DFT results

PBE predicts that EuBi<sub>2</sub>O<sub>4</sub>Br [P4/mmm] (biaxially strained by +1.2% in the (001) plane) has a maximum local spin moment of 6.010 Bohr magnetons, a strain energy E<sub>s</sub> of 2.947 meV atom⁻¹ and an average in-plane stress (tensile positive) of 2.306 GPa.

PBEsol+U predicts that CdCoF<sub>4</sub> [Cmmm] (+4.5% shear, axes [001] and [100]) has a maximum local spin moment of 2.836 Bohr magnetons.